DFT results

DFT-PBEsol run on ZnMgO₂ (space group No. 12) finished: shortest interatomic distance involving Zn = 2.119 angstrom